According to DD-PBE0 on HSE06 geometries, a pair made of a vacant carbon site and a vacant silicon site (Va_C–Va_Si) in 3C-SiC [F-43m, cubic] (3C polytype, charge 0, spin 1, about C3v symmetry, nucleus: Si with 4 C at 1.88 to 1.89 Å, 4.72 Å from the atom with the most spin, mean of 3 alike) (remark: the isotropic part lacks core polarization) has an isotropic hyperfine constant a(²⁹Si) of 0.81 MHz and a silicon-29 dipolar hyperfine coupling constant (A∥ − A_iso)/2 of -0.08 MHz.

At the DD-PBE0 on HSE06 geometries level, a pair made of a vacant nitrogen site and a hydrogen interstitial (Va_N–H_i) in beta-Si3N4 [P63/m, hexagonal] (charge -1, spin 1/2, on the N site with 3 Si at a mean 1.74 Å, about C1 symmetry, nucleus: Si with 4 N at 1.71 to 1.74 Å, 5.48 Å from the atom with the most spin) (remark: this charge is never the stable one; the isotropic part lacks core polarization) shows an isotropic hyperfine constant a(²⁹Si) of -35.9 MHz and a silicon-29 dipolar hyperfine coupling constant (A∥ − A_iso)/2 of -2.06 MHz.

According to PBEsol on HSE06 geometries, a substitutional tungsten impurity (W_Si) in diamond cubic Si (charge 0, spin 1, about Td symmetry, nucleus: Si with 4 Si at 2.36 Å, 3.88 Å from the atom with the most spin, mean of 12 alike) (remark: the isotropic part lacks core polarization) has an isotropic hyperfine constant a(²⁹Si) of -20.9 MHz and a silicon-29 dipolar hyperfine coupling constant (A∥ − A_iso)/2 of -1.22 MHz.

According to hybrid DFT (HSE06), a pair made of tin substituting for silicon and a fluorine interstitial (Sn_Si–F_i) in quartz (SiO2) [P3221, trigonal] (charge 0, spin 1/2, about C1 symmetry, nucleus: Si with 4 O at 1.59 to 1.68 Å, 1.68 Å from the atom with the most spin) (remark: HSE06, which gave the structure, may spread the hole too far; the isotropic part lacks core polarization) has an isotropic hyperfine constant a(²⁹Si) of 23.9 MHz and a silicon-29 dipolar hyperfine coupling constant (A∥ − A_iso)/2 of -0.63 MHz.

According to hybrid DFT (HSE06), Al on Si's site next to a vacancy of O in Si2N2O [Cmc21] (charge 0, spin 1/2, about C1 symmetry, nucleus: Si with 1 O at 1.62 Å and 3 N at 1.72 to 1.74 Å, 3.02 Å from the atom with the most spin) (remark: this charge is never the stable one; the isotropic part lacks core polarization) has an isotropic hyperfine constant a(²⁹Si) of -11.9 MHz and a silicon-29 dipolar hyperfine coupling constant (A∥ − A_iso)/2 of -1.33 MHz.

At the hybrid DFT (HSE06) level, a pair made of silicon substituting for hafnium and a nitrogen interstitial (Si_Hf–N_i) in monoclinic HfO2 (charge 0, spin 1/2, about C1 symmetry, nucleus: Si with 4 O at 1.68 to 1.85 Å and 1 N at 1.87 Å, part of the defect, 1.87 Å from the atom with the most spin) (remark: this charge is never the stable one; the isotropic part lacks core polarization) shows an isotropic hyperfine constant a(²⁹Si) of 32.7 MHz and a silicon-29 dipolar hyperfine coupling constant (A∥ − A_iso)/2 of 0.62 MHz.